Simulation summary

1. monoclinic HfO$_2$, N–vacancy defect pair (N$_\text{O}$–v$_\text{O}$), charge state +1, at two O sites coordinated by 3 Hf at 2.04–2.14 Å and 4 Hf at 2.14–2.25 Å, respectively: r2SCAN meta-GGA mean QTAIM charge q(Hf) of 2 atoms 1.9 Å from the centre of the defect 2.55 e, QTAIM charge of a single O atom 2.6 Å away from the defect centre -1.35 e, QTAIM charge of a single O atom 2.7 Å away from the defect centre -1.31 e, QTAIM charge of a single Hf atom 2.7 Å away from the defect centre 2.63 e, QTAIM charge of a single O atom 2.8 Å away from the defect centre -1.35 e, mean QTAIM charge q(O) of 2 atoms 2.9 Å from the centre of the defect -1.32 e
2. α-cristobalite SiO2(101) with 4.9 single silanols per nm², Hf atom (in Br2HHfO; bonded to O and 2 Br, and to 2 O of the surface) of the adsorbed product of the step O-HfBr3* + H2O → O-HfBr2(OH)* + HBr (earlier: HfBr4 binds at O-H and loses Br as HBr), coverage 0.61 per nm²: r2SCAN on r2SCAN+rVV10 geometries (remark: the product may have lower forms) Bader effective charge of hafnium in the ground state 2.46 e, final-state partial charge on Hf from Bader analysis, including the charge of the core hole 2.50 e, Bader electron gain ΔN of the adsorbate in response to core ionization (overestimates the transferred charge) 0.27